Compound  Space group  Theory  Remark  Undoped Seebeck coefficient at 600 K in the density-of-states scattering model [μV/K]  Undoped Seebeck coefficient at 900 K in the density-of-states scattering model [μV/K]
orthorhombic Ag2BaSe4Sn  I222, no. 23  HSE06+SOC  -  -264  -109
orthorhombic Cu3S2Se2V  Cmm2, no. 35  r2SCAN+SOC  The undoped crystal's own electrons and holes change the coefficient by 10 μV/K or more up to 10¹⁸ per cm³ at 900 K, and the second set's often at heavier doping and lower temperature too. Those values hang on the gap, and on giving electrons and holes the same relaxation time. r2SCAN usually makes a gap too narrow. HSE06 gives these bands a gap of 1.77 eV  817  572